DFT results

[r2SCAN+rVV10] initially bare 4H-SiC(11-20), after adsorbing 14.9 HF per nm², 1.07 nm² cell (remark: a rebuilt layer, which a real surface needn't reach; from a provisional projection): mean ICOHP of the intact Si–C back bonds before modification, for surface Si bonded to 1 F of the added atoms = -8.01 eV, ICOHP_avg,after of retained Si–C back bonds for surface Si coordinated by 1 added F = -7.45 eV